First-principles data

Crystal & Case & Theory & Remark & Result \\
\hline
bare W(110) & ordered monolayer of the phosphonic acid C11H25O3P (R-PO(OH)2 → RPO3H* + ½ H2, R = undecyl), 3.54 molecules per nm², 1 per cell & optB88-vdW on rev-vdW-DF2 geometries & not checked against measurements & SAM formation energy per molecule vs the unfunctionalized surface and gas-phase precursor (negative if exothermic) -3.96 eV \\
bare Mo(110) surface & ordered monolayer of the sulfonic acid C4H10O3S (R-SO3H → RSO3* + ½ H2, R = butyl), grafting density 3.58 molecules/nm², 1 per simulation cell & BEEF-vdW on rev-vdW-DF2 geometries & not checked against measurements & SAM formation energy per molecule vs the unfunctionalized surface and gas-phase precursor (negative if exothermic) -2.33 eV; substrate work function before coating 4.79 eV \\
bare Au(111) surface & ordered monolayer of the alkyne C20H38 (R-C≡CH → RCC* + ½ H2, R = octadecyl), grafting density 5.49 molecules/nm², 2 per simulation cell & optB88-vdW on rev-vdW-DF2 geometries & not checked against measurements; without the herringbone reconstruction & SAM formation energy per molecule vs the unfunctionalized surface and gas-phase precursor (negative if exothermic) -1.83 eV \\
bare Cu2O(111) & ordered monolayer of the sulfonic acid C8H18O3S (R-SO3H → RSO3* + H*, R = octyl, H* on a surface anion), 3.23 molecules per nm², 1 per cell & rev-vdW-DF2 & not checked against measurements; a non-stoichiometric surface may be more stable; includes a rearrangement of the surface & SAM formation energy per molecule vs the unfunctionalized surface and gas-phase precursor (negative if exothermic) -2.65 eV; area-normalised energy of reaction between the uncoated substrate and the vapour (negative when exothermic) -8.5 eV/nm² \\
α-Al2O3(0001) (hydroxylated, 15.3 μ-OH/nm²) & ordered monolayer of the silanetriol C6H8O3Si (O-H* + R-Si(OH)3 → O-Si(OH)2R* + H2O, R = phenyl), grafting density 5.11 molecules/nm², 2 per simulation cell & BEEF-vdW on rev-vdW-DF2 geometries & not checked against measurements; the silanes aren't cross-linked & SAM formation energy per molecule vs the unfunctionalized surface and gas-phase precursor (negative if exothermic) 1.04 eV \\
bare (101)-oriented anatase TiO2 substrate & ordered monolayer of the thiol C6H6S (R-SH → RS* + H*, R = phenyl, H* on a surface anion), grafting density 2.58 molecules/nm², 1 per simulation cell & optB88-vdW on rev-vdW-DF2 geometries & not checked against measurements; protons moved, so the layer isn't quite the equation's product & SAM formation energy per molecule vs the unfunctionalized surface and gas-phase precursor (negative if exothermic) -1.44 eV \\
bare Ru(0001) & ordered monolayer of the phosphonic acid C12H24F3O3P (R-PO(OH)2 → RPO3H* + ½ H2, R = 12,12,12-trifluorododecyl), 3.17 molecules per nm², 1 per cell & optB88-vdW on rev-vdW-DF2 geometries & not checked against measurements & SAM formation energy per molecule vs the unfunctionalized surface and gas-phase precursor (negative if exothermic) -3.41 eV \\
pristine (-111) facet of monoclinic-phase ZrO2 & ordered monolayer of the thiol C4H10S (R-SH → RS* + H*, R = butyl, H* on a surface anion), grafting density 4.51 molecules/nm², 2 per simulation cell & BEEF-vdW on rev-vdW-DF2 geometries & not checked against measurements; protons moved, so the layer isn't quite the equation's product & SAM formation energy per molecule vs the unfunctionalized surface and gas-phase precursor (negative if exothermic) -0.83 eV \\
bare Co(0001) & ordered monolayer of the alkyne C14H26 (R-C≡CH → RCC* + ½ H2, R = dodecyl), 5.44 molecules per nm², 2 per cell & optB88-vdW on rev-vdW-DF2 geometries & not checked against measurements & SAM formation energy per molecule vs the unfunctionalized surface and gas-phase precursor (negative if exothermic) -3.11 eV \\
bare Ag(111) surface & ordered monolayer of the thiol C11H24S (R-SH → RS* + ½ H2, R = undecyl), grafting density 4.63 molecules/nm², 1 per simulation cell & BEEF-vdW on rev-vdW-DF2 geometries & not checked against measurements; without the metal adatoms that real thiolates bind & SAM formation energy per molecule vs the unfunctionalized surface and gas-phase precursor (negative if exothermic) -0.98 eV \\
bare Cu(111) surface & ordered monolayer of the phosphonic acid C6H6F9O3P (R-PO(OH)2 → RPO3H* + ½ H2, R = 1H,1H,2H,2H-perfluorohexyl), grafting density 3.64 molecules/nm², 2 per simulation cell & r2SCAN+rVV10 on rev-vdW-DF2 geometries & not checked against measurements & SAM formation energy per molecule vs the unfunctionalized surface and gas-phase precursor (negative if exothermic) -2.06 eV; substrate work function before coating 4.93 eV \\
α-quartz SiO2(0001) with 9.7 geminal silanols per nm² & ordered monolayer of the silanetriol C12H12O3Si (O-H* + R-Si(OH)3 → O-Si(OH)2R* + H2O, R = biphenyl-4-yl), 4.87 molecules per nm², 2 per cell & optB88-vdW on rev-vdW-DF2 geometries & not checked against measurements; the silanes aren't cross-linked; includes a rearrangement of the surface & SAM formation energy per molecule vs the unfunctionalized surface and gas-phase precursor (negative if exothermic) -1.24 eV \\